Calculated properties

- potassium barium tin telluride K$_{2}$BaSnTe$_{4}$ (I$\bar{4}$2m): r2SCAN+rVV10 hole effective mass in the ab plane 0.66 m_e, m$_h$* (∥ c) 4.1 m_e